Calculated properties

When the gas-phase reaction Ta(CH3O)5 → Ta(CH3O)4 + CH3O is calculated with a collision-limit estimate on ωB97M-V//PBE0-D3(BJ) with Lindemann falloff (remark: not checked against measurements), the upper-limit log10 k (k in s⁻¹) at 300 °C with 100 Pa of N2 as bath gas is -18.7. When gaseous SO(OH)2 (name: sulfurous acid) is calculated with ωB97X-D3(BJ), the E_ZPE is 0.904 eV, the harmonic wavenumber of the lowest-frequency vibration is 158 cm-1 and the maximum harmonic wavenumber ν̃_max is 3759 cm-1. When zinc-site tin (SnZn) in ZnInGaO4 (indium gallium zinc oxide) (R3m) (ordered model, charge +2, no free-carrier scattering, averaged over directions) is calculated with r2SCAN + T-matrix and Boltzmann transport (remark: this method missed its lab check on dopants that give free carriers; the defect's scattering is probably a little low; the real, disordered material conducts heat much less well), the phonon thermal conductivity at room temperature and a defect density of 1 × 10¹⁷ cm⁻³ is 24.8 W m⁻¹ K⁻¹, the lattice thermal conductivity at room temperature for a defect concentration of 1 × 10¹⁸ cm⁻³ is 24.7 W m⁻¹ K⁻¹, the phononic thermal conductivity at room temperature with 1 × 10¹⁹ defects per cubic centimetre is 24.3 W m⁻¹ K⁻¹, the lattice thermal conductivity κL (300 K, 1e20 defects/cm³) is 21.6 W m⁻¹ K⁻¹ and the kL (300 K, defect conc. 1e21 cm⁻³) is 13.8 W m⁻¹ K⁻¹. When ZrSiTe (P4/nmm) is calculated with r2SCAN (remark: without dispersion, so weakly bound layers or chains may lie too far apart), the lattice constant a is 3.685 Å and the cell parameter along the c axis is 10.261 Å. In experiments on it, a = 3.692 Å (tetragonal). When silicon-site tin (SnSi) in HfSiO4 (hafnium silicate) (I41/amd) (with the pure elements as reservoirs) is calculated with rev-vdW-DF2 with HSE06 band edges (remark: not converged with the cell's size; not checked against measurements), the formation energy for EF in the middle of the band gap is 6.31 eV and the ground-state defect charge for EF − EV = Eg/2 is 0.00 e. We ran r2SCAN+rVV10 on polar orthorhombic (Pca21) HfO2 with Ti on 25% of the cation sites (stress-free, one quasi-random Hf24Ti8O64 cell, uniform polarization reversal through the tetragonal structure) (remark: the tetragonal structure is no minimum here, so the path may pass by others) and found that its mean anion shift relative to the cation sublattice is 0.543 Å and its anion effective charge Z_eff averaged over its displacement is -1.96 e. When the reaction Ir(acac)2* + O* → Ir(acac)* + CH3C(O)2CHC(CH3)O* on Ir(211) (acac: acetylacetonate) is calculated with harmonic transition-state theory on RPBE//rev-vdW-DF2 (remark: the barrier may be far too high, as the path may not begin at the reactant's lowest pose), the log10 k_fwd (s⁻¹ per site, unit coverages) at 200 °C is -15.0, the log10 k_fwd (s⁻¹ per site, unit coverages) at 300 °C is -10.2, the log10 k_fwd (s⁻¹ per site, unit coverages) at 400 °C is -6.8 and the log10 of the reverse rate constant in s⁻¹ at 300 °C, per site at unit coverages is -3.6. When the gas-phase reaction Hf(NMe2)(OMe)3 → HfH(OMe)3 + MeN=CH2 is calculated with ωB97M(2)//PBE0-D3(BJ) (remark: not checked against measurements; the saddle lies below the separated products), the ΔH‡ (298 K), one step is 176.5 kJ/mol. When wurtzite AlN with La on 16.7% of the cation sites ((0001) film at 0% biaxial strain, one quasi-random Al40La8N48 cell) is calculated with r2SCAN+rVV10, the crystal density is 4.183 g/cm3, the effective polar-mode frequency perpendicular to the c-axis is 522 cm-1 and the effective frequency of polar phonons polarized along c is 479 cm-1. We ran PW6B95-D3(BJ)//ωB97X-D3(BJ) on the reactant complex of the gas-phase protolysis Ir(EtCp)(chd) + HCOOH → Ir(HCOO)(chd) + EtCpH (singlet; EtCpH: 1-ethylcyclopentadiene, chd: 1,3-cyclohexadiene) (remark: not checked against measurements) and found that its H_rel (298 K, separated reactants as zero) is -27.8 kJ/mol. When an O atom (bonded to 1 In and 2 Ga; 3.72 Å from the defect) at an O vacancy (charge +2; the missing O was bonded to 2 In and 1 Ga; nearest metals In at 2.0 Å, In at 2.4 Å, Ga at 2.6 Å, Ga at 3.0 Å and Ga at 3.4 Å) in amorphous In-Ga-Zn oxide (In:Ga:Zn = 3:2:1) is calculated with HSE06 on r2SCAN geometries (remark: such values missed their lab check; a learned potential made the glass), the NQCC C_Q for ¹⁷O is 5.01 MHz. We ran rev-vdW-DF2 on CHCCHCHCC adsorbed on Si-terminated PtSi(011) (axes b < a < c) (remark: this method missed its lab check) and found that its E_f (vs. CH4(g), H2(g)) is 8.49 eV.